First-principles data

B1 MgO, Cr_Mg, charge 0, spin 2, about D4h symmetry, nucleus: Cr with 6 O at 2.07 to 2.20 Å, part of the defect and with the most spin by PBEsol on HSE06 geometries (remark: transition-metal guests' couplings missed their lab check; the orbital term is left out, and may be large) -> isotropic ⁵³Cr hyperfine coupling a 28.4 MHz, axial ⁵³Cr hyperfine coupling b (A∥ = a + 2b) 6.36 MHz